First-principles data

MgInVO4 in Imma, orthorhombic, Cd incorporated on the In sublattice (Cd(In)), 1 in 4
functional: PBEsol
substitutional energy: 0.74 eV

Hf4GaSnN2 in P-6m2, hexagonal, Zr incorporated on the Hf sublattice (Zr(Hf)) (site 2 of 2), 1 in 16
functional: SevenNet-l3i5 (machine-learned potential)
substitutional energy: -0.05 eV

Zr3Nb2Ge3 in P63/mcm, Sn substituting for Ge, 1 in 12
functional: r2SCAN
substitutional energy: 1.04 eV

FeZn6 in Fm-3m, cubic, Mn incorporated on the Fe sublattice (Mn(Fe)), 1 in 4
functional: r2SCAN
remark: doubtful: it includes the strain energy of another functional's geometry
substitutional energy: 0.00 eV

tetragonal scheelite BiVO4, P incorporated on the Bi sublattice (P(Bi)), 1 in 4
functional: r2SCAN+SOC
substitutional energy: 0.13 eV

K2Pb2AsSb in P3m1, Se substituting for Sb, 1 in 4
functional: PET-MAD-S 1.6 (machine-learned potential)
substitutional energy: -0.75 eV

SnSi5C6 in R3, rhombohedral, N incorporated on the C sublattice (N(C)) (site 2 of 4), 1 in 24
functional: SCAN
remark: doubtful: it includes the strain energy of another functional's geometry
substitutional energy: 0.82 eV

Y2VPO8 in I-4m2, Sb substituting for P, 1 in 4
functional: r2SCAN+D3(BJ)
substitutional energy: 5.24 eV

GeSi7 in I-42m, P substituting for Si (site 2 of 3), 1 in 28
functional: LDA
remark: doubtful: it includes the strain energy of another functional's geometry
substitutional energy: 0.10 eV

Hf3ZrO in P1, triclinic, N incorporated on the O sublattice (N(O)) (next to 5 Hf and 1 Zr), 1 in 6
functional: HSE06
substitutional energy: 1.50 eV

PdAl2 in Fm-3m, cubic, In incorporated on the Al sublattice (In(Al)), 1 in 32
functional: PBEsol
substitutional energy: 0.55 eV

Ta3MoZn8 in P3m1, trigonal, Cu incorporated on the Zn sublattice (Cu(Zn)) (site 1 of 4), 1 in 24
functional: SevenNet-l3i5 (machine-learned potential)
substitutional energy: 0.16 eV